First-principles data

Calculations on AlGaZnSe4 (I-4) (at 1 GPa) with PBEsol yield a lowest ω_opt(Γ) (< 0 if imaginary) of 78.68 cm⁻¹, a mean electronic dielectric constant ε_∞ of 7.360, a mean long-wavelength refractive index of 2.713 and a linear birefringence (e-ray index minus o-ray index) of 0.019.
Calculations on MoWO6 (Amm2) with GW (G0W0 from PBE) yield a calculated bandgap energy of 2.82 eV.